Task: estimate the WC result for CaRu2BGe2 in P4/mmm.
Answer: mean density of states in a window of roughly ±0.2 eV centred on E$_{F}$ 0.368 states/eV per atom

Task: estimate the r2SCAN result for Fe3Co2Al3 in R3m (at 3 GPa) (remark: doubtful).
Answer: mean density of states in a window of roughly ±0.2 eV centred on E$_{F}$ 0.577 states/eV per atom, spin polarisation in the vicinity of the Fermi level -17.87 % and largest on-site spin moment 2.724 Bohr magnetons